Simulation summary

| Formula | System | Functional | Mean length of the Sb atom's bonds to the host (in the sixth atomic layer) [Å] | Mean length of the Sb atom's bonds to the host (in the ninth atomic layer) [Å] | Mean length of the Sb atom's bonds to the host (in the top atomic layer, without that site's Cl) [Å] |
|---|---|---|---|---|---|
| Cl/Si(001)-(2×1) | neutral Sb atom on Si's site, 2.36 nm² cell | r²SCAN+rVV10 | 2.56 | 2.55 | 2.63 |